Calculated properties

compound	space group	method	remark	maximum local spin moment [μB]
BeLa3CrS7	P63	DFT (r2SCAN)	not the ground state	2.867
CoFe3	I4/mmm, No. 139	hybrid DFT (HSE06)	-	3.078